{"formula": "m-ZrO2", "case": "complex formed by substitutional Ge on the Zr site and substitutional Ge on the Zr site, charge +1, spin 1/2, about Ci symmetry, nucleus: Zr with 7 O at 2.05 to 2.30 Å, 4.52 Å from the atom with the most spin, mean of 2 alike", "xc": "DD-PBE0 on HSE06 geometries", "remark": "the isotropic part lacks core polarization", "⁹¹Zr dipolar hyperfine term T (A∥ = a_iso + 2T) [MHz]": -0.16}
{"formula": "HfZrO4", "sg": "Pc", "case": "complex formed by substitutional W on the Hf site and a vacancy on the O sublattice, polar orthorhombic phase, Hf and Zr in alternate (001) planes, charge +1, spin 1/2, on the O site with 2 Hf and 2 Zr at a mean 2.19 Å, about C1 symmetry, nucleus: Zr with 6 O at 2.06 to 2.23 Å, 3.41 Å from the atom with the most spin", "xc": "DD-PBE0 on HSE06 geometries", "remark": "hardly checked against measurements for such a metal; the isotropic part lacks core polarization", "⁹¹Zr dipolar hyperfine term T (A∥ = a_iso + 2T) [MHz]": 1.68}
{"formula": "zircon-type ZrSiO4", "case": "complex formed by a vacancy on the O sublattice and a H interstitial defect, charge -2, spin 1/2, about C1 symmetry, nucleus: Zr with 1 H at 1.87 Å and 6 O at 2.23 to 2.66 Å, with the most spin", "xc": "PBEsol on HSE06 geometries", "remark": "hardly checked against measurements for such a metal; the orbital term is left out, and may be large; the isotropic part lacks core polarization", "⁹¹Zr dipolar hyperfine term T (A∥ = a_iso + 2T) [MHz]": 12.5}